Computed values

With r²SCAN, we obtain for P on Al sites at the (211) twin boundary in θ-CuAl2 (lowest-energy site, one solute atom per 0.74 nm²) a minimum P-Cu distance from the solute of 2.29 Å, a minimum P-Al distance from the solute of 2.41 Å and a V_Voronoi of the P solute of 15.5 Å^3.